Simulation summary

monoclinic Y$_4$Si$_3$Ge (Cm, No. 8) / r2SCAN+rVV10 / D(E) averaged from about 0.2 eV below to about 0.2 eV above E$_F$ 0.460 states/eV per atom
Mg7Sb (P-6m2) / OFR2 / D(E) averaged from about 0.2 eV below to about 0.2 eV above E$_F$ 0.336 states/eV per atom
rhombohedral bismuth (R$\bar{3}$m, No. 166) / HSE / D(E) averaged from about 0.2 eV below to about 0.2 eV above E$_F$ 0.045 states/eV per atom
tetragonal Mg-Cu-Zn compound MgCuZn$_2$ (I$\bar{4}$m2, No. 119), on the lattice of MgAgZn2 / HSE / D(E) averaged from about 0.2 eV below to about 0.2 eV above E$_F$ 0.216 states/eV per atom / mean magnitude of the group velocity on the Fermi surface 11.97 10⁵ m/s
orthorhombic V-Au compound V$_5$Au (Cmmm, No. 65) / LDA / D(E) averaged from about 0.2 eV below to about 0.2 eV above E$_F$ 0.970 states/eV per atom
Sn2GeSi (R3m) / MS1 / D(E) averaged from about 0.2 eV below to about 0.2 eV above E$_F$ 0.079 states/eV per atom
C15 TiCo$_2$ (Fd$\bar{3}$m, No. 227), +3.6% shear strain between [001] and [110] / LDA / D(E) averaged from about 0.2 eV below to about 0.2 eV above E$_F$ 1.401 states/eV per atom
orthorhombic Y$_2$InSi (yttrium indium silicide) (Amm2, No. 38) / r2SCAN+rVV10 / D(E) averaged from about 0.2 eV below to about 0.2 eV above E$_F$ 0.624 states/eV per atom
tetragonal Y-Au-Li compound Y$_4$Au$_3$Li (P4/mmm, No. 123), +2.4% biaxial strain in the (001) plane / GGA-PBEsol / D(E) averaged from about 0.2 eV below to about 0.2 eV above E$_F$ 0.732 states/eV per atom / E$_{strained}$ − E$_{unstrained}$ 10.16 meV/atom / average in-plane normal stress (+ tensile, − compressive) 2.879 GPa
orthorhombic W-Pt-Ni compound WPt$_2$Ni (Pmmm, No. 47) / GGA-PBEsol / D(E) averaged from about 0.2 eV below to about 0.2 eV above E$_F$ 0.700 states/eV per atom / mean magnitude of the group velocity on the Fermi surface 4.828 10⁵ m/s / isotropic shear modulus μ (Hill approximation) 140.4 GPa / Hill-averaged Young's modulus 364.1 GPa / direction-averaged Drude plasma frequency 6.063 eV / orientation-averaged ρλ product 7.411 10⁻¹⁶ Ω m²
Pd3Si2 (R-3m), +2.4% biaxial strain in the (0001) plane / LDA / D(E) averaged from about 0.2 eV below to about 0.2 eV above E$_F$ 0.512 states/eV per atom
rhombohedral MgTi$_2$C (magnesium titanium carbide) (R3m, No. 160) / r²SCAN / D(E) averaged from about 0.2 eV below to about 0.2 eV above E$_F$ 0.637 states/eV per atom / mean magnitude of the group velocity on the Fermi surface 3.064 10⁵ m/s / direction-averaged Drude plasma frequency 3.664 eV / basal-plane Drude plasma energy ħω_p 4.168 eV / c-axis unscreened plasma energy 2.349 eV / orientation-averaged ρλ product 14.63 10⁻¹⁶ Ω m²